First-principles data

Calculations on KNa₃O₂ (potassium sodium oxide) (No. 115) with r2SCAN yield an orientationally averaged effective hole mass (harmonic average) of 4.336 m0.
Calculations on Li3TaTe4 (P-43m) with PBEsol (remark: without LO-TO splitting) yield a highest Γ-point phonon frequency of 367 cm^-1.
Calculations on NaIrS₂ (sodium iridium sulfide) (No. 166) with HSE06 yield a formation energy from the elements of -0.87 eV/atom.
Calculations on TaNb5Ir2 (I4/mmm) with r2SCAN yield a density of states within about 0.2 eV of the Fermi energy of 0.796 states/eV per atom, a VRH shear modulus G of 37.61 GPa, a Hill-averaged Young's modulus of 106.8 GPa, a single-crystal elastic constant C11 of 317.1 GPa, a single-crystal elastic constant C12 of 187.8 GPa and a single-crystal elastic constant C13 of 167.4 GPa.
With evGW@r2SCAN, we obtain for Na₂YBiTe₄ (sodium yttrium bismuth telluride) (No. 10) (biaxial ε∥ = -2%, (100) plane) a calculated energy band gap of 2.34 eV.
With MACE-MPA-0 (machine-learned potential), we obtain for MnNi₅ intermetallic (No. 65) (+2.25% shear deformation between [100] and [010]) (remark: without LO-TO splitting) a highest Γ-point phonon frequency of 251 cm^-1.
Calculations on HfTaNbC2 (Imm2) with r2SCAN yield a density of states within about 0.2 eV of the Fermi energy of 0.286 states/eV per atom.
With r2SCAN, we obtain for VCu₃S₃Se (No. 160) (uniaxial strain ε = +0.75% along [112̄0]) a lattice parameter c of 9.199 Å, a mass density of 4.315 g/cc, a mean nearest-neighbour (NN) spacing of 2.247 Å, a minimum distance from Cu to its nearest neighbors of 2.273 Å, a longest Cu–neighbour distance in the first coordination sphere of 2.740 Å and an average lateral strain of -0.200 %.